crystal & space group & case & method & remark & substitution energy E$_{sub}$ [eV] \\
\hline
Pb$_{3}$S$_{2}$Te & P$\bar{1}$, triclinic & bromine incorporated on the tellurium sublattice, sublattice concentration 1/4 & SCAN+rVV10 & doubtful: it includes the strain energy of another functional's geometry & -0.6 \\
WNiO$_{4}$ & P2/c, monoclinic & copper incorporated on the nickel sublattice, sublattice concentration 1/4 & vdW-DF & doubtful: it includes the strain energy of another functional's geometry & 0.9 \\